When Nd2OSeF2 [P6_3/m] is calculated with r2SCAN, the compression modulus is 90 GPa.
We ran r2SCAN on RbDyO2 [R-3m] and found that its compression modulus is 90 GPa.
We ran r2SCAN on RhPdSi [F-43m] and found that its compression modulus is 203 GPa.
We ran r2SCAN on MgTaPd2 [P4/mmm] and found that its compression modulus is 147 GPa.
When HgBeS2 [I-42d] is calculated with r2SCAN, the compression modulus is 76 GPa.
We ran r2SCAN+rVV10 on AuAlTe2 [Cc] and found that its compression modulus is 20 GPa.
When Mg2Ti4O9 [P-3c1] is calculated with r2SCAN+U, the compression modulus is 192 GPa.
When Ta2V3Al [R-3m] is calculated with r2SCAN, the compression modulus is 193 GPa.